First-principles data

When the vacancy-mediated jump of one V solute atom into an adjacent vacant Ta site in Ta (space group Im-3m) (migration path of 2.86 Å, initial-to-final site vector (0.5, 0.5, 0.5) in crystal coordinates) is calculated with r²SCAN (remark: not checked against measurements; not relaxed in its magnetic state), the migration energy Em is 0.76 eV.
When the migration of a substitutional Cr impurity atom into a neighboring V_Ir in Ir (space group Fm-3m) (migration path of 2.72 Å, initial-to-final site vector (0, 0.5, 0.5) in crystal coordinates) is calculated with r²SCAN (remark: not checked against measurements), the migration energy Em is 1.56 eV.
We ran GGA-PBEsol on the jump of one solute Nb atom into a neighboring Ru vacancy in Ru (space group P63/mmc) (2.7 Å jump with fractional vector 1, 1, 0) (remark: not checked against measurements) and found that its migration energy Em is 1.47 eV.
When the jump of one host Si atom into a neighboring Si vacancy in RhSi (space group P213) (2.9 Å jump with fractional vector 0.18, 0.32, 0.5) is calculated with GGA-PBEsol (remark: not checked against measurements), the migration energy Em is 0.81 eV.
When the migration of a substitutional Rh impurity atom into a neighboring V_Au in Au (space group Fm-3m) (migration path of 2.92 Å, initial-to-final site vector (0, 0.5, 0.5) in crystal coordinates) is calculated with RPBE (remark: not checked against measurements; may depend on the cell's size), the migration energy Em is 1.07 eV.
When the migration of a substitutional Ta impurity atom into a neighboring V_Rh in Rh (space group Fm-3m) (migration path of 2.69 Å, initial-to-final site vector (0, 0.5, 0.5) in crystal coordinates) is calculated with GGA-PBEsol (remark: not checked against measurements), the migration energy Em is 1.73 eV.
We ran r²SCAN on the migration of a substitutional Mo impurity atom into a neighboring V_W in W (space group Im-3m) (migration path of 2.74 Å, initial-to-final site vector (0.5, 0.5, 0.5) in crystal coordinates) (remark: not checked against measurements) and found that its migration energy Em is 1.78 eV.
We ran r²SCAN on the jump of one host Ti atom into a neighboring Ti vacancy in TiSi2 (space group Fddd) (3.19 Å jump with fractional vector 0.25, 0.25, -0.25, with a the shortest axis and c the longest) (remark: not checked against measurements) and found that its migration energy Em is 3.84 eV.